Computed values

Q: What does AM05 give for Ba2P2O7 (C2/m, monoclinic)?
A: The harmonic mean of the directional hole effective masses is 2.708 m0.

Q: What does r²SCAN give for AlSc7N8 (Cmmm, orthorhombic)?
A: The harmonic mean of the directional hole effective masses is 0.360 m0.

Q: What does GGA-PBEsol give for MgCs2I4 (I4/mmm, tetragonal) (remark: doubtful: two programs disagree under PBEsol)?
A: The harmonic mean of the directional hole effective masses is 1.112 m0.

Task: estimate the r2SCAN+D3(BJ)-ATM result for SnSiO4 (Pnc2).
Answer: harmonic mean of the directional hole effective masses 1.916 m0

Task: estimate the TM result for Ga5ScN6 (Cm, monoclinic) (remark: doubtful: the cell isn't fully relaxed).
Answer: harmonic mean of the directional hole effective masses 0.558 m0 and E_mix (ref. GaN and ScN, both F-43m) 39.73 meV per atom

Task: estimate the r²SCAN result for BiLaO2Se (P21/m, monoclinic) (remark: doubtful).
Answer: harmonic mean of the directional hole effective masses 1.009 m0

Q: What does LDA give for BeMg3SeTe3 (Cm)?
A: The harmonic mean of the directional hole effective masses is 0.439 m0.

Task: estimate the optB88-vdW result for W2SeSTe2 (Pm, monoclinic).
Answer: harmonic mean of the directional hole effective masses 0.793 m0 and E_mix (ref. WSTe and WSeTe, both R3m) -3.071 meV per atom

Q: What does WC give for Ga2InAsP2 (I-4m2, tetragonal)?
A: The harmonic mean of the directional hole effective masses is 0.121 m0.

Task: estimate the GGA-PBEsol result for CaBaPCl (R3m, rhombohedral).
Answer: harmonic mean of the directional hole effective masses 0.839 m0, Hill shear modulus 16.55 GPa, Young's modulus (Voigt–Reuss–Hill average) 42.62 GPa, elastic constant C11 60.26 GPa and elastic constant C12 24.55 GPa

Q: What does r²SCAN give for In2AlP2Sb (Cm) (remark: doubtful)?
A: The harmonic mean of the directional hole effective masses is 0.408 m0.

Q: What does AM05 give for AlPdTiLi (F-43m, cubic)?
A: The harmonic mean of the directional hole effective masses is 1.162 m0.